- HfRh2Cu (P4/mmm, No. 123): DFT (r2SCAN) B0 211 GPa
- La2AgHg (Fm-3m, No. 225): PET-OMAD-S (machine-learned potential) B0 55 GPa
- Pt5ZnAl2 (Cmmm): PET-OMat-S (machine-learned potential) B0 196 GPa
- Nb2Sn (P6_3/mmc, No. 194): MACE-MPA-0 (machine-learned potential) B0 168 GPa
- Pb2HgS2Br2 (C2/m, No. 12), with the lattice vectors of Pb2HgS2I2: rev-vdW-DF2 B0 11 GPa
- V2Nb7 (C2/m, No. 12), at 2 gigapascals: DFT-PBEsol B0 189 GPa
- Sr2BiI (P4/mmm), on the lattice of Ca2BiI: PET-OMat-S (machine-learned potential) B0 45 GPa
- Lu3Rh2Pt (P4/mmm): DFT-PBEsol B0 137 GPa
- Li3MgPd4Zn4 (Cm): SevenNet-l3i5 (machine-learned potential) B0 93 GPa
- Mg2SnHgSe4 (C2/m, No. 12): PET-OMat-S+D3(BJ) (machine-learned potential) B0 63 GPa
- Hf2PdSi2 (P4/mbm, No. 127): SevenNet-l3i5 (machine-learned potential) B0 152 GPa
- Mn3Pt4Cu (P4/mmm, No. 123): DFT-PBEsol (remark: not the ground state) B0 172 GPa
- TaAsTe (P4/nmm, No. 129): MACE-MPA-0 (machine-learned potential) B0 37 GPa
- Y2Pb (P4/nmm): hybrid DFT (HSE06) B0 58 GPa
- NaHg2GaS4 (I-42m, No. 121): DFT-PBEsol B0 49 GPa
- Pt7Pd2 (P-31m): EAM (force field) B0 281 GPa
- FrHgCu2S2 (C2/m, No. 12), with the lattice vectors of FrAuCu2S2: DFT-PBEsol B0 16 GPa
- GaAlS3 (Cmc2_1, No. 36): PET-OMAD-S+D3(BJ) (machine-learned potential) B0 53 GPa
- Nb6AgHg3 (Amm2): PET-OMat-S (machine-learned potential) B0 112 GPa
- ZrTi2SnS8 (C2/m, No. 12): PET-MAD-S 1.6 (machine-learned potential) B0 48 GPa
- In2Al3NP4 (R3m, No. 160): GFN1-xTB (tight binding) B0 68 GPa
- LaZnAg3Si2 (Amm2): SevenNet-l3i5 (machine-learned potential) B0 89 GPa
- Pt4In3Tl (Fmmm): PET-OMAD-S (machine-learned potential) (remark: doubtful: it relaxed to a cell whose proportions differ from the given one's by over 8%) B0 138 GPa
- V2RhPd (P4/mmm, No. 123): DFT-PBEsol B0 238 GPa